the product complex of the gas-phase ligand exchange MoOF4 + Zn(C2H5)2 → MoO(C2H5)F3 + Zn(C2H5)F, singlet / PBE0-D3(BJ)//ωB97X-D3(BJ) (remark: not checked against measurements) / H(298 K) − ΣH(free reactants, 298 K): -94.0 kJ mol⁻¹